| Compound | Space group | Case | Method | Remark | Result |
|---|---|---|---|---|---|
| Ta5Ag | C2/m | (001) surface | RPBE | - | adsorption energy of O by RPBE 1.97 eV |
| Cu3 La1 O4(110) surface | Pm-3n | - | RPBE | - | adsorption energy of O by RPBE 2.26 eV; adsorption energy of Cl by RPBE -0.28 eV; adsorption energy of O less that of Cl by RPBE 2.54 eV |
| Ga1 P2 Te4 Zr4(102) surface | P2/m | slab: large | RPBE | - | adsorption energy of O by RPBE 0.06 eV |
| Na1 Rh1 Sn1(101) surface | Pnma | - | RPBE | - | adsorption energy of O by RPBE 0.31 eV; adsorption energy of CO by RPBE -1.89 eV; adsorption energy of O less that of CO by RPBE 2.20 eV |
| Co1 Nb1 Si1 | Pnma | slab: large | RPBE | −1.99 eV on another face | adsorption energy of O by RPBE -1.11 eV |
| Cu1 Pd1 Pt1(0001) surface | P3m1 | slab: large | RPBE | - | adsorption energy of O by RPBE 1.75 eV; adsorption energy of OH by RPBE 1.14 eV; adsorption energy of O less that of OH by RPBE 0.61 eV |
| Al1 Li1 Pt2(110) surface | Fm-3m | - | RPBE | - | adsorption energy of O by RPBE 0.15 eV; adsorption energy of CO by RPBE -1.22 eV; adsorption energy of O less that of CO by RPBE 1.37 eV |
| Ta3W | Immm | - | RPBE | - | adsorption energy of O by RPBE -2.19 eV |
| Al3 Zn1(111) surface | Pm-3m | - | RPBE | - | adsorption energy of O by RPBE -1.60 eV |
| Al1 Rh4 Sc3 | R-3m | - | RPBE | - | adsorption energy of O by RPBE -1.74 eV |